First-principles data

InAlNSb [R3m, rhombohedral], pressure: 4 GPa by DFT (LDA) => average volume per atom 19.8 Å3/atom
Bi$_{3}$Sb$_{3}$SeS$_{2}$Te$_{6}$, free-standing 2D crystal, +0.8% in-plane biaxial strain by HSE06@PBE (remark: doubtful) => valence band maximum below the vacuum level 5.19 eV